compound; symmetry; case; method; remark; result
SnGe7; R3; -; vdW-DF3-opt1; doubtful: it includes the strain energy of another functional's geometry; formation energy 0.12 eV/atom
rhombohedral HfBaS3; R-3c; -; MS1; -; volume 24.7 Å³/atom
Ca2Au2Ag2SiGe3; C2; -; LDA; doubtful: it includes the strain energy of another functional's geometry; formation energy -0.45 eV/atom
trigonal Ag3KSe2; P-3m1; -; LDA (VWN); -; calculated smallest direct gap 1.765 eV
trigonal WPbBaO6; P312; -; LDA; -; calculated smallest direct gap 1.380 eV
cubic In2NiRh; Fm-3m; -; HSE12; -; "density of states within about 0.2 eV of the Fermi level 0.406 states/eV per atom; mean Fermi velocity 8.536 10⁵ m/s"
Sc2AgSi2; P4/mbm; -; r2SCAN; -; phonon-limited resistivity at 300 K 33.9 μΩ cm
trigonal Al5InAs3Sb3; P3m1; -0.5% biaxial strain in the (11-20) plane; HSE06; -; "calculated smallest direct gap 1.060 eV; energy relative to the unstrained cell 0.547 meV/atom; mean in-plane stress, positive in tension -0.651 GPa"
rhombohedral RhNaTe2; R3m; -; PBEsol; -; bulk modulus 46 GPa
Heusler AlRu2Nb; -; +1.5% uniaxial strain along [111]; optB88-vdW; -; lowest optical phonon at the zone centre (negative if imaginary) 182.0 cm⁻¹
TiTaNbRh; F-43m; on the lattice of TiTaMoRh; HSEsol; -; density of states within about 0.2 eV of the Fermi level 0.788 states/eV per atom
rhombohedral CoIr4; R-3m; -; r2SCAN-L; -; "density of states within about 0.2 eV of the Fermi level 1.014 states/eV per atom; spin polarisation near the Fermi level -12.45 %; largest spin moment on one atom 1.659 μB"
hexagonal TiSe2; P63mc; -1.6% biaxial strain in the (0001) plane; r2SCAN+D3(BJ); -; strain normal to the (0001) plane 0.810 %
Rb2PdH6; Fm-3m; +1.6% uniaxial strain along [110], other dimensions held; M05-2X; -; calculated smallest direct gap 6.704 eV
trigonal Sn2TiS3Se3; P3m1; -; TM; -; hole mass (harmonic mean over directions) 0.203 m_e
tetragonal Be2BaP2; I4/mmm; -; PBEsol; -; bulk modulus 72 GPa